Simulation summary

Task: estimate the HSE06 result for a Ga atom (bonded to 3 N at 1.86 Å; 2.4 Å from the defect's centre; 3.2 Å into the GaN from the interface at the Ga face (0001) of GaN) at an N vacancy (charge +3; 3.9 Å into the GaN from the interface at the Ga face (0001) of GaN) in a stack of SiO2/GaN (polar faces) (remark: one small model of the interface; an unsure alignment).
Answer: ground-state intrinsic atomic orbital (IAO) charge on the gallium atom 0.88 e

Task: estimate the HSE06 result for a Ga atom (bonded to 6 O at 1.88 to 2.11 Å; bonded to the added O; 5.4 Å into the amorphous InGaZnO4 from the interface) at interstitial O (charge -2; 6.4 Å into the amorphous InGaZnO4 from the interface) in a stack of a-Al2O3/a-InGaZnO4 stack (remark: one small model of the interface; includes a wider rearrangement of the stack).
Answer: ground-state intrinsic atomic orbital (IAO) charge on the gallium atom 1.03 e

Task: estimate the HSE06 result for a Ga atom (bonded to 4 O at 1.85 to 1.92 Å; 2.8 Å from the defect's centre; 1.2 Å into the amorphous In3GaZn2O8 from the interface) at an O vacancy with added H (charge +1; 0.8 Å into the amorphous In3GaZn2O8 from the interface) in a stack of a-Al2O3/a-In3GaZn2O8 stack (remark: one small model of the interface).
Answer: ground-state intrinsic atomic orbital (IAO) charge on the gallium atom 1.05 e

Task: estimate the HSE06 result for a Ga atom (bonded to 3 N at 2.01 to 2.03 Å; 1.8 Å from the defect's centre; 5.8 Å into the Al0.25Ga0.75N from the interface at the metal face (0001) of Al0.25Ga0.75N) at an N vacancy (charge 0; spin moment 1 μB; 5.8 Å into the Al0.25Ga0.75N from the interface at the N face (000-1) of Al0.25Ga0.75N) in a stack of Si3N4/Al0.25Ga0.75N (polar faces) (remark: one small model of the interface).
Answer: ground-state intrinsic atomic orbital (IAO) charge on the gallium atom 0.48 e